Simulation summary

W₃Fe₅ [No. 123] | PBEsol | lowest Γ-point phonon frequency excluding acoustic modes (imaginary reported as negative): 81.99 cm-1
Li₄NBr [No. 166] | HSE06 | computed lowest direct band-gap energy E_dir: 2.991 eV
Zn₂PdNi [No. 123] | r²SCAN | average volume per atom: 12.8 A^3/atom
GeSi2C2Sn [I-4m2] | PET-OMat-S (machine-learned potential) | lowest Γ-point phonon frequency excluding acoustic modes (imaginary reported as negative): 129.1 cm-1
ZrSc₂Pt₃Pd₃In₃ [No. 44], ε_biax = +2% in the (100) plane | MS0 | average volume per atom: 17.8 A^3/atom
zinc telluride, sheared by +3% between the [001] and [110] axes | PET-OMat-S+D3(BJ) (machine-learned potential) | strain-induced change in total energy: 2.183 meV/atom | shear stress τ: 0.850 GPa
NbMo2VSi4 [Pmm2] | optPBE-vdW | density of states within about 0.2 eV of the Fermi energy: 0.598 states/eV per atom
Cd₆ZnTe₇ [No. 160] | PBEsol | effective mass of electrons: 0.06 m₀
ordered Sn₀.₅Ge₀.₅Se₀.₅Te₀.₅ [No. 99], at a pressure of 3 GPa | MACE-MPA-0 (machine-learned potential) | average volume per atom: 26.6 A^3/atom
RbAu₃Te₂ [No. 164] | HSE06 (remark: doubtful: two programs disagree under PBEsol) | computed E_gap: 2.35 eV
YFe2Si2 [I4/mmm] | SevenNet-l3i5 (machine-learned potential) | average volume per atom: 15.0 A^3/atom
Sr₂RuTlO₆ [No. 225] | PBEsol (remark: not the ground state) | magnetic moment per atom: 0.30 μB/atom
ordered YHf₀.₇₅Zr₀.₂₅As [No. 12] | PBEsol | bulk modulus: 102 GPa
Ti₄C₂AsP [No. 187], with the lattice vectors of Ti₄C₂SbP | SCAN | density of states within about 0.2 eV of the Fermi energy: 0.608 states/eV per atom
ordered Al₀.₅In₀.₅SiS₃ [No. 8], uniaxial strain ∥ [100]: +2.4% | rVV10 | lowest Γ-point phonon frequency excluding acoustic modes (imaginary reported as negative): 59.54 cm-1
ordered LiIn₀.₅Al₀.₅Se₀.₅S₁.₅ [No. 8] | PET-MAD-S 1.6 (machine-learned potential) | average volume per atom: 21.9 A^3/atom